DFT results

Within DD-PBE0 on HSE06 geometries, As on Zr's site in monoclinic ZrO2 (P21/c) (charge 0, spin 1/2, about C1 symmetry, nucleus: Zr with 7 O at 2.04 to 2.27 Å, 3.68 Å from the atom with the most spin) (remark: this charge is never the stable one) is found to have a quadrupole coupling eQVzz/h of ⁹¹Zr of 24.6 MHz and a net spin on the atom (in its Voronoi cell) of 0.008 electrons.